{"formula": "MgO(100), initially unterminated, after 8.5 O/nm² were exchanged for 2 F each", "case": "reaction O(surface) + F2(g) → 2 F(surface) + 1/2 O2(g), surface area of 1.41 nm² per cell", "xc": "RPBE//r2SCAN+rVV10", "remark": "not checked against measurements; a rebuilt layer, which a real surface needn't reach", "mean ΔE_rxn from zero up to this coverage [eV]": -5.05}
{"formula": "initially bare Si(100), with buckled dimers (p(2×2)), after adsorbing 5.1 F per nm²", "case": "reaction HF(g) → F(surface) + 1/2 H2(g), 1.18 nm² cell", "xc": "HSE06//r2SCAN+rVV10", "remark": "r2SCAN+rVV10 missed its lab check on metals", "mean ΔE_rxn from zero up to this coverage [eV]": -1.87}
{"formula": "surface formed by adsorbing HF on bare AlN(10-10) at an areal density of 1.1 nm⁻²", "case": "reaction HF(g) → HF(surface, split or whole), surface area of 0.93 nm² per cell", "xc": "RPBE//r2SCAN+rVV10", "remark": "not checked against measurements", "mean ΔE_rxn from zero up to this coverage [eV]": -3.13}
{"formula": "Ag(111) slab, initially bare, with Cl surface coverage of 3.5 atoms per square nanometre", "case": "reaction Cl(g) → Cl(surface), surface area of 0.86 nm² per cell", "xc": "RPBE//r2SCAN+rVV10", "remark": "r2SCAN+rVV10 missed its lab check", "mean ΔE_rxn from zero up to this coverage [eV]": -2.54}
{"formula": "Al(110) slab, initially bare, with S surface coverage of 6.7 atoms per square nanometre", "case": "reaction 1/2 S2(g) → S(surface), surface area of 0.90 nm² per cell", "xc": "RPBE//r2SCAN+rVV10", "remark": "r2SCAN+rVV10 missed its lab check; a rebuilt layer, which a real surface needn't reach", "mean ΔE_rxn from zero up to this coverage [eV]": -2.23, "mean energy of reaction for raising the coverage from 4.4 per nm² to this value [eV]": -2.32}
{"formula": "NiAl(110) surface carrying 1.1 adsorbed hydrogen atoms per nm², with no adsorbates beforehand", "case": "reaction 1/2 H2(g) → H(surface), surface area of 0.92 nm² per cell", "xc": "rev-vdW-DF2//r2SCAN+rVV10", "remark": "r2SCAN+rVV10 missed its lab check", "mean ΔE_rxn from zero up to this coverage [eV]": -0.29}
{"formula": "Si0.5Ge0.5(100), with OH on each dimer's Si and H on its Ge, on alternate sides of the row, after replacing 1.6 OH per nm² by F", "case": "reaction OH(surface) + HF(g) → F(surface) + H2O(g), surface area of 1.23 nm² per cell", "xc": "r2SCAN+rVV10", "remark": "this method missed its lab check on metals; one random arrangement of the alloy", "mean ΔE_rxn from zero up to this coverage [eV]": -0.41, "mean energy of reaction for raising the coverage from 0.8 per nm² to this value [eV]": -0.42}
{"formula": "β-Si₃N₄(10-10) after N → 3 F substitution at 1.5 sites/nm² on the clean surface", "case": "reaction N(surface) + 3/2 F2(g) → 3 F(surface) + 1/2 N2(g), surface area of 1.32 nm² per cell", "xc": "HSE06//r2SCAN+rVV10", "remark": "not checked against measurements; a rebuilt layer, which a real surface needn't reach", "mean ΔE_rxn from zero up to this coverage [eV]": -15.15}